Calculated properties

PET-OMat-S+D3(BJ) (machine-learned potential) predicts that CsScTe<sub>2</sub> (R3m) has a shear modulus (Hill average) of 18.36 GPa, a Young's modulus (Hill average) of 46.14 GPa, an elastic constant C11 of 50.01 GPa, an elastic constant C12 of 18.79 GPa, an elastic constant C13 of 20.34 GPa and an elastic constant C33 of 68.82 GPa.
DFT (PBEsol) predicts that ordered Mg<sub>0.4</sub>Zn<sub>0.6</sub>S<sub>0.8</sub>Se<sub>0.2</sub> (Imm2) has a shear modulus (Hill average) of 24.63 GPa, a Young's modulus (Hill average) of 65.80 GPa, a Poisson's ratio (Hill average) of 0.336, a longitudinal speed of sound in a polycrystal of 5.294 km/s and a transverse speed of sound in a polycrystal of 2.633 km/s.
MACE-MPA-0+D3(BJ) (machine-learned potential) gives SrCd<sub>2</sub>O<sub>3</sub> (Immm) a shear modulus (Hill average) of 39.62 GPa, a Young's modulus (Hill average) of 104.5 GPa, a Poisson's ratio (Hill average) of 0.319, a longitudinal speed of sound in a polycrystal of 4.733 km/s, a transverse speed of sound in a polycrystal of 2.441 km/s and an elastic Debye temperature of 329.9 K.
PET-MAD-S 1.6 (machine-learned potential) gives RuRh3 (I4/mmm) a shear modulus (Hill average) of 158.4 GPa, a Young's modulus (Hill average) of 393.6 GPa, an elastic constant C11 of 408.6 GPa, an elastic constant C12 of 173.9 GPa, an elastic constant C13 of 178.9 GPa and an elastic constant C33 of 410.9 GPa.
DFT (PBEsol) gives NaAlGeO<sub>4</sub> (I-4) a shear modulus (Hill average) of 27.16 GPa, a Young's modulus (Hill average) of 69.04 GPa, an elastic constant C11 of 92.98 GPa, an elastic constant C12 of 26.94 GPa and an elastic constant C13 of 39.06 GPa.
PET-OMAD-S (machine-learned potential) predicts that Ti<sub>3</sub>Sn (Pm-3n) has a shear modulus (Hill average) of 32.68 GPa, a Young's modulus (Hill average) of 89.21 GPa, an elastic constant C11 of 186.3 GPa, an elastic constant C12 of 71.72 GPa, an elastic constant C44 of 22.03 GPa and a Poisson's ratio (Hill average) of 0.365.
PET-OMat-S (machine-learned potential) gives Ta<sub>5</sub>Ru (Cmmm) a shear modulus (Hill average) of 59.95 GPa, a Young's modulus (Hill average) of 164.2 GPa, a Poisson's ratio (Hill average) of 0.369, a longitudinal speed of sound in a polycrystal of 4.250 km/s, a transverse speed of sound in a polycrystal of 1.936 km/s and an elastic Debye temperature of 250.7 K.
SevenNet-0 (machine-learned potential) gives CuAuIn<sub>2</sub>Te<sub>4</sub> (I-4) a shear modulus (Hill average) of 10.25 GPa, a Young's modulus (Hill average) of 28.36 GPa, a highest zone-centre vibration of the computed cell of 149.7 cm⁻¹, an energy of mixing from AuInTe2 and CuInTe2 in the I-42d structure of -2.591 meV/atom, a Poisson's ratio (Hill average) of 0.384 and a longitudinal speed of sound in a polycrystal of 2.935 km/s.
PET-OMat-S+D3(BJ) (machine-learned potential) predicts that AlGaS<sub>3</sub> (Cc) has a shear modulus (Hill average) of 27.87 GPa, a Young's modulus (Hill average) of 67.52 GPa, a highest zone-centre vibration of the computed cell of 498.0 cm⁻¹, an energy of mixing from Ga2S3 and Al2S3 in the Cc structure of 2.531 meV/atom, a Poisson's ratio (Hill average) of 0.211 and a longitudinal speed of sound in a polycrystal of 5.009 km/s.
MACE-MPA-0 (machine-learned potential) gives ordered SnMnS<sub>1.5</sub>Te<sub>0.5</sub> (Pm) a shear modulus (Hill average) of 9.07 GPa, a Young's modulus (Hill average) of 24.62 GPa, a Poisson's ratio (Hill average) of 0.357, a longitudinal speed of sound in a polycrystal of 3.048 km/s, a transverse speed of sound in a polycrystal of 1.438 km/s and an elastic Debye temperature of 160.6 K.
Stillinger-Weber (force field) gives Zn<sub>3</sub>Se<sub>2</sub>Te (C222) a shear modulus (Hill average) of 32.66 GPa, a Young's modulus (Hill average) of 85.32 GPa, a Poisson's ratio (Hill average) of 0.306, a longitudinal speed of sound in a polycrystal of 4.660 km/s, a transverse speed of sound in a polycrystal of 2.462 km/s and an elastic Debye temperature of 281.2 K.
PET-OMAD-S (machine-learned potential) predicts that K<sub>2</sub>ScTlI<sub>6</sub> (R3) has a shear modulus (Hill average) of 3.88 GPa, a Young's modulus (Hill average) of 10.51 GPa, an elastic constant C11 of 20.89 GPa, an elastic constant C12 of 12.67 GPa, an elastic constant C13 of 10.74 GPa and an elastic constant C33 of 10.60 GPa.
PET-OMat-S (machine-learned potential) predicts that Ga7P5As2 (R3m) has a shear modulus (Hill average) of 45.72 GPa, a Young's modulus (Hill average) of 112.8 GPa, an elastic constant C11 of 138.8 GPa, an elastic constant C12 of 40.63 GPa, an elastic constant C13 of 31.51 GPa and an elastic constant C33 of 150.0 GPa.
PET-OMat-S (machine-learned potential) predicts that ordered CuFeTe1.5S0.5 (No. 5) (remark: not the ground state) has a shear modulus (Hill average) of 11.50 GPa, a Young's modulus (Hill average) of 30.46 GPa, a Poisson's ratio (Hill average) of 0.324, a longitudinal speed of sound in a polycrystal of 2.706 km/s, a transverse speed of sound in a polycrystal of 1.381 km/s and an elastic Debye temperature of 163.2 K.
PET-OMAD-S (machine-learned potential) predicts that Ti<sub>2</sub>Ru<sub>2</sub>CN (Imm2) has a shear modulus (Hill average) of 96.81 GPa, a Young's modulus (Hill average) of 249.4 GPa, a Poisson's ratio (Hill average) of 0.288, a longitudinal speed of sound in a polycrystal of 6.511 km/s, a transverse speed of sound in a polycrystal of 3.551 km/s and an elastic Debye temperature of 519.8 K.
GFN1-xTB (tight binding) predicts that In<sub>3</sub>BP<sub>4</sub> (P-4m2) has a shear modulus (Hill average) of 25.99 GPa, a Young's modulus (Hill average) of 70.45 GPa, an elastic constant C11 of 112.0 GPa, an elastic constant C12 of 53.13 GPa, an elastic constant C13 of 69.71 GPa and an elastic constant C33 of 128.0 GPa.